Simulation summary

| crystal | space group | system | theory | result | measured |
|---|---|---|---|---|---|
| C40 CrSi2 | P6222 | at 4.5 GPa | HSE06 | calculated direct band gap 1.498 eV | CrSi2 (P6222) at ambient pressure: smallest direct gap 0.67 eV (optical absorption) |
| Sc4Co7Ge6 (scandium cobalt germanide) | #229 | - | GGA-PBEsol | calculated VBM–CBM gap 0.00 eV | - |